First-principles data

Compound  Symmetry  Case  Method  Remark  Result
GaGe2Sb  I-42d  at 4.5 GPa  GGA-PBEsol  -  V/N 24 Å^3/atom
AlAsB₃N₃  Pm, monoclinic  -  MACE-MPA-0 (machine-learned potential)  doubtful: it relaxed to a cell whose proportions differ from the given one's by over 8%  shear modulus (VRH average) 49.59 GPa; Young's modulus (Voigt–Reuss–Hill average) 130.4 GPa; highest Γ-point phonon frequency of the simulation cell 918.9 cm⁻¹; ν (Hill average) 0.315; longitudinal wave speed c_L in a polycrystal 7.345 km/s; S-wave velocity of the polycrystalline material 3.816 km/s
TaWMoP3  R3  -  PET-OMat-S (machine-learned potential)  -  stiffness matrix element C44 179.4 GPa; ν (Hill average) 0.240; longitudinal wave speed c_L in a polycrystal 6.103 km/s; S-wave velocity of the polycrystalline material 3.568 km/s; elastic Debye temperature θ_D 477.5 K
Ag₃Pd  I4/mmm, tetragonal  lattice fixed to that of Ag₃Cu  PBEsol+SOC  -  near-Fermi-level density of states (DOS, window half-width ≈ 0.2 eV) 0.298 states/eV per atom